DFT results

Crystal & Case & Method & Remark & Core-level Mo 3d5/2 binding energy (from the Fermi level, calibrated to one measured line) [eV] & Core-level Mo 3d5/2 binding-energy shift (relative to the substrate's own line) [eV] \\
\hline
Mo(110)-(2×1) with 0.5 ML of O in threefold hollow sites & Mo atom (bonded to 6 F) of intact adsorbed MoF6, adsorbed at an areal density of 0.89/nm² & RPBE ΔSCF on r2SCAN+rVV10 geometries & its lab check passed, but had no case like this; partly dissociated, with a bond stretched by over 18%; at best metastable, as a reacted form is lower; a bond of the surface opens; about the mean of a spin-split line; less sure for a transition metal in a compound & 229.53 & 1.64 \\